Computed values

PET-OMat-S (machine-learned potential) predicts that Sc4Ag2ZnCd (space group C2/m) has a transverse wave speed cT in a polycrystalline solid of 2.337 km s⁻¹ and a ΘD (elastic) of 284.6 K.

PBEsol+DMFT predicts that Co5 Ni1 (space group P-62m) has a largest persistent d-electron local moment in the paramagnet of 0.799 μ_B, a maximum instantaneous local moment of a d shell of 1.623 μ_B and a ratio of the quasiparticle effective mass to the band mass of 2.230.

AM05 gives Cr2NbMoN4 (space group P3m1) a near-Fermi-level density of states (DOS, window half-width ≈ 0.4 eV) of 0.527 states/eV per atom.

r²SCAN predicts that Re incorporated on the Ta sublattice (Re_Ta) (site 2 of 2) in O11 Sr1 Ta2 V2 (space group Cm) (site fraction 1/4) (remark: doubtful) has an energy of substitution of 5.7 eV.

r²SCAN predicts that As substituting for P (6-fold site) in Mo2P3 (space group P-6m2) (1 in 21) has a near-Fermi-level density of states (DOS, window half-width ≈ 0.4 eV) of 0.202 states/eV per atom.

HSE06 predicts that SrBi2S6 (space group P-31m) has a theoretical bandgap of 0.8 eV.

PBEsol predicts that Au1 Bi1 Pd1 Sn1 (space group P3m1) has a near-Fermi-level density of states (DOS, window half-width ≈ 0.4 eV) of 0.455 states/eV per atom.

r²SCAN predicts that a (10-10)-oriented Ag3 Cu1 In3 surface (space group P63/mmc) (14.4 Å thick) has a near-Fermi-level density of states (DOS, window half-width ≈ 0.2 eV) of 0.349 states/eV per atom.

PBEsol predicts that a (10-10)-oriented Al3 Ge2 La3 Rh1 surface (space group P-62m) (6.2 Å thick) has a γ_surf of 1.1 J m⁻².

r²SCAN gives a (010)-oriented As4 Ga1 In4 P1 surface (space group Cm) (4.2 Å thick) an E_vac − E_CBM of 3.5 eV.

MACE-MPA-0 (machine-learned potential) gives Mg2IrAl3 (space group P63/mmc) an elastic stiffness c44 of 63.16 GPa, a Poisson's ratio (Hill) of 0.253, a longitudinal wave velocity of the polycrystalline aggregate of 5.661 km s⁻¹, a transverse wave speed cT in a polycrystalline solid of 3.254 km s⁻¹ and a ΘD (elastic) of 420.1 K.

vdW-DF3-opt2 predicts that a neutral Si vacancy (VSi) (3-fold site) in Co1 Sc1 Si2 Ti1 (space group C2/m) (30-atom host supercell, chemical potentials taken from the elemental phases) (remark: doubtful: it includes the strain energy of another functional's geometry) has a formation enthalpy of 3.4 eV.

PBEsol+DMFT predicts that 1T-VS2 has a largest persistent d-electron local moment in the paramagnet of 0.471 μ_B and a maximum instantaneous local moment of a d shell of 1.853 μ_B.

PBEsol gives Ag3 Au1 (space group C2/m) a near-Fermi-level density of states (DOS, window half-width ≈ 0.4 eV) of 0.262 states/eV per atom.

PBEsol gives Nb substituting for Ti (site 2 of 2) in Ti3MoCo2Si3 (space group Amm2) (1 in 12) a near-Fermi-level density of states (DOS, window half-width ≈ 0.4 eV) of 0.569 states/eV per atom.

r²SCAN gives Se incorporated on the S sublattice (SeS) (next to 3 Hf and 3 Sc) in C2 Hf1 S2 Sc3 (space group P3m1) (site fraction 1/8) a length of lattice vector a of 3.435 Å, a cell parameter along the c axis of 12.00 Å, an average nearest-neighbor distance at the 6-coordinate dopant site of 2.715 Å and an atomic volume change ΔΩ/Ω0 of 0.883 %.